DFT results

Calculations on Mn diffusion along the Σ13 (510)[001] symmetric tilt grain boundary in fcc Cu with DFT-PBEsol (remark: the same calculation in r2SCAN missed its lab check) yield a migration energy of the Mn–vacancy pair on Cu sites along [001] of 1.15 eV, a migration energy of the Mn–vacancy pair on Cu sites along [1$\bar{5}$0] of 1.66 eV, a Mn interstitial/interstitialcy migration energy, [001] direction of 0.72 eV and a Mn interstitial/interstitialcy migration energy, [1$\bar{5}$0] direction of 2.03 eV.